First-principles data

Within r²SCAN+rVV10, a regular near-interface Hf-O bond for (100)-oriented orthorhombic Hf0.5Zr0.5O2 on amorphous Al2O3 (0.0 Å into the amorphous Al2O3 from interface 1, total charge 0, reaction: among the atoms of Hf-O + H2, a step that breaks Hf-O and H-H and forms Zr-H, Al-H and O-H) (remark: one path at one site in one model; not checked against measurements) is found to have an E_IS relative to neutral site + H2(g) of 0.17 eV and a final-state energy on the reaction path, measured from the unreacted neutral site and isolated H2 of 0.83 eV.
Within r2SCAN, oxygen vacancy (V_O) close to the interface between amorphous Hf0.5Zr0.5O2 and amorphous SiO2 (1.9 Å into the amorphous SiO2 from interface 1, total charge 0, reaction: Si-Si + H2 → Si-H + H-Si) (remark: one path at one site in one model; may include a change elsewhere in the stack; not checked against measurements) is found to have an E_IS relative to neutral site + H2(g) of 0.02 eV, an E_TS relative to neutral site + H2(g) of 2.72 eV and a final-state energy on the reaction path, measured from the unreacted neutral site and isolated H2 of 0.64 eV.
O-vacancy defect near the interface of an amorphous HfO2 film on amorphous SiO2 (model #2) (0.6 Å into the amorphous SiO2 from interface 1, total charge 0, reaction: the O vacancy + H2 → 2 H on its cations) was studied in r²SCAN+rVV10 (remark: one path at one site in one model; the bonds that change differ from those named; not checked against measurements), where its E_IS relative to neutral site + H2(g) equals 0.22 eV, its E_TS relative to neutral site + H2(g) equals 2.42 eV and its final-state energy on the reaction path, measured from the unreacted neutral site and isolated H2 equals -0.15 eV.